Simulation summary

compound; space group; system; functional; remark; result
bare Ta(110); -; "N atom (in C6H18HfN3; bonded to 2 C and Hf) of the adsorbed product of the step Hf(NMe2)4 → Hf(NMe2)3* + NMe2*, coverage 0.81 per nm²"; r2SCAN ΔSCF on r2SCAN+rVV10 geometries; "not checked against measurements; the product may have lower forms"; initial-state N 1s CLS (ref.: N bonded to 2 C and Hf in gas-phase TDMAHf, work function Φ of the adsorbate-free surface added) 1.87 eV
a single Co adatom on Mo(110) with Cu in a quarter of its top layer; -; -; r2SCAN+rVV10; "not checked against measurements; functionals disagree on its spin; the added element's arrangement is assumed"; ΔE_hop, easy direction 0.555 eV
4H-SiC(000-1) with one H on each top C atom; -; etch step (*Si)3CH + F(g) → (*Si)3C• + HF(g) (F• taking H), 0.98 nm² cell; r2SCAN+rVV10; "not checked against measurements; on the hexagonally stacked one of this polytype's two terraces"; "E_rxn, isolated reactants to isolated products -1.61 eV; reaction energy before product desorption, relative to the separated reactants -2.07 eV; desorption energy of the volatile product 0.45 eV"
trifluoroacetylacetone (enol) adsorbed on Si(111), with one H on each top Si atom; -; coverage 0.87 per nm², intact; r2SCAN+rVV10; at best metastable, as a reacted form is lower in r2SCAN+rVV10; "surface deformation energy 0.00 eV; adsorbate preparation energy 0.01 eV; adsorbate-surface interaction energy E_int at the adsorbed geometry -0.35 eV; nonlocal dispersion contribution to the adsorption energy -0.28 eV"
clean rhodium (111) surface; -; ordered monolayer of the alkyne C14H26 (R-C≡CH → RCC* + ½ H2, R = dodecyl); optB88-vdW on rev-vdW-DF2 geometries; this kind of calculation missed its lab check; optimal packing density among 4.02, 4.6 and 5.36 (lowest energy per molecule) 4.02 molecules/nm²
intermetallic Al2Ti; No. 65; N(i)–V(Al), vacancy on the 2d Al site, in a hole beside the vacant site, with the a axis shorter than b; LAK + defect scattering theory; not checked against measurements; isotropic average of the dilute-limit defect resistivity per at.% 18.8 μΩ cm per at.%
RhSi; Pnma; Sc on Si's site, rich limits set by the pure elements or spontaneous vacancies, ignoring other compounds; PBEsol on r2SCAN geometries; not checked against measurements; "defect formation energy of dissolved Sc, Rh-rich chemical potentials, bulk Sc reference -0.67 eV; defect formation energy of dissolved Sc, Si-rich chemical potentials, bulk Sc reference 1.10 eV"
polar o-HfO2 with 18.8% of the cations replaced by Pr and 4.69% of the O sites left vacant as compensation; -; stress-free, one quasi-random Hf26Pr6O61 cell, single domain, axis 1 the long one and 3 along the polarization as counted from fluorite; PBEsol; "not checked against measurements; the polar phase is strongly distorted"; "stiffness matrix element C11 337 GPa; stiffness matrix element C22 348 GPa; stiffness matrix element C33 346 GPa; stiffness matrix element C23 131 GPa; stiffness matrix element C13 116 GPa; stiffness matrix element C12 130 GPa"
Cr_Mo point defect in 1L Janus MoSSe (2H), free-standing; -; -; r2SCAN+rVV10+SOC; such values missed their lab check; "(+1/0) charge transition level above the VBM -0.29 eV; donor ionization energy (+1/0) 1.89 eV; ε(+1/0) vs. vacuum -6.11 eV; acceptor ionization energy (0/-1) 1.47 eV; (0/-1) charge transition level below the CBM 0.13 eV; ε(0/-1) vs. vacuum -4.35 eV"
amorphous mixed oxide of indium, gallium and zinc in the atomic proportions 3:1:1; -; "O atom (bonded to 2 In and 1 Ga; to 3 In and 1 Ga without the defect; 1.44 Å from the defect) at interstitial H (charge -1; as a hydroxyl; nearest metals Zn at 2.3 Å, In at 2.5 Å, Zn at 2.5 Å, In at 2.7 Å and In at 3.0 Å)"; r2SCAN; "not checked against measurements; a learned potential made the glass; metals trap two of the electrons, and in HSE06 such forms are almost never as stable as charge +1; without the cell's charged background, about 0.2 eV higher per unit of positive charge; with the core hole its sign may differ"; "initial-state O 1s binding energy relative to the average for oxygen in the defect-free film -0.18 eV; initial-state O 1s core-level binding energy shift relative to the same atom in the defect-free structure -0.50 eV"
Mg at the coincidence-site interface formed by Ru(0001) and wurtzite-type AlN(000-1) with N termination; -; one solute atom per 0.76 nm², matched at 4:3 surface cells, rotated by 30°, AlN strained by 0.5% and 0.5%; RPBE; "the same calculation in r2SCAN missed its lab check; an idealized interface, with no sites tried inside the AlN"; solute-induced change in the work of separation per solute atom in the Rice-Wang model, solute on the Ru side after fracture (negative = embrittling) 0.05 eV
(0001)-oriented wurtzite-type Al0.75Y0.25N between Zr(0001) electrodes at zero bias; -; 8 cation planes thick, ordered alloy with zigzag chains of the rarer cation, hcp Zr strained to fit the film, single domain, planes counted from the interface that the polarization points away from; r2SCAN+rVV10; "not checked against measurements; an interface reacted"; "average Bader charge of the cations in cation plane 1 1.18 e; average Bader charge of the cations in cation plane 2 2.27 e; average Bader charge of the cations in cation plane 3 2.28 e; average Bader charge of the cations in cation plane 4 2.28 e; average Bader charge of the cations in cation plane 5 2.28 e; average Bader charge of the cations in cation plane 6 2.28 e"